Simulation summary

Task: estimate the PBE+D3(BJ) result for WVS4 [P-6m2].
Answer: enthalpy of formation -1.0 eV/atom